Compound & Space group & System & Method & Remark & N 1s XPS chemical shift vs. N on the O site (q = -1) [eV] \\
\hline
α-quartz SiO2 & P3221 & N on O's site next to interstitial Na, charge 0, atom: N with 2 Si at 1.63 Å and 1 Na at 2.32 Å, part of the defect & PBEsol ΔSCF on r2SCAN geometries & such values missed their lab check & 1.27 \\